DFT results

[PBEsol] AlGa2La4 [R-3m, no. 166], Cu atom occupying a Ga lattice site, site fraction 1/8: substitutional energy = 0.98 eV